Computed values

Q: What does r2SCAN give for a Cu dopant on a Pd site (CuPd) in tetragonal BaPdGa<sub>6</sub> (P4/mmm, no. 123) (substituted fraction x = 1/4)?
A: The energy of substitution is 1.1 eV.

Task: estimate the WC result for a neutral C vacancy (VC) (site 5 of 5) in monoclinic Zr<sub>3</sub>TiMoC<sub>5</sub> (Cm, no. 8) (30-atom simulation cell, with respect to the elemental phases) (remark: doubtful: it includes the strain energy of another functional's geometry).
Answer: energy of formation -0.5 eV

Q: What does HSE06 give for the (100) face of orthorhombic LaGa<sub>2</sub>Al<sub>4</sub> (Cmmm, no. 65) (slab thickness = 4.2 Å)?
A: The workfunction is 4.0 eV.

Task: estimate the r2SCAN+SOC result for tetragonal Rh<sub>3</sub>Cu (I4/mmm, no. 139).
Answer: average DOS within approximately ±0.4 eV of the Fermi level 1.149 states/eV per atom